When TaNbC$_{2}$ (P3m1, No. 156) is calculated with MACE-MPA-0 (machine-learned potential), the V/N is 11.3 Å^3/atom. When GeHfO$_{3}$ (Pm$\bar{3}$m, No. 221) is calculated with r2SCAN, the formation energy is -2.33 eV/atom. When Pd$_{4}$SiGe (P$\bar{6}$m2, No. 187) is calculated with MACE-MPA-0 (machine-learned potential) (remark: without LO-TO splitting), the highest-frequency Γ mode without LO–TO splitting is 265 cm-1. We ran PBEsol on Pt$_{6}$Ge$_{2}$Si (P$\bar{6}$, No. 174) (-1.6% biaxial strain in the (11-20) plane) and found that its V/N is 14.9 Å^3/atom. When cubic perovskite KNbO$_{3}$ (-1.5% biaxial strain in the (110) plane) is calculated with HSE06@PBE, the computed E$_{g}$ (direct) is 3.945 eV. When Nb$_{2}$WMoSe$_{8}$ (Pmm2, No. 25) (-0.75% uniaxial strain along [001]) is calculated with GFN1-xTB (tight binding), the near-Fermi-level density of states (DOS, window half-width ≈ 0.4 eV) is 0.559 states/eV per atom, the ΔE vs. the undeformed cell is 0.452 meV/atom and the axial stress under uniaxial loading (tensile positive) is -0.878 GPa. When anatase TiO$_{2}$ (-1% uniaxial strain along [110]) is calculated with PBE, the lowest zone-center optical phonon frequency (negative if imaginary) is 121.2 cm-1. When CoAuAs$_{2}$S$_{2}$ (P2$_{1}$, No. 4) is calculated with PBE, the near-Fermi-level density of states (DOS, window half-width ≈ 0.4 eV) is 0.520 states/eV per atom.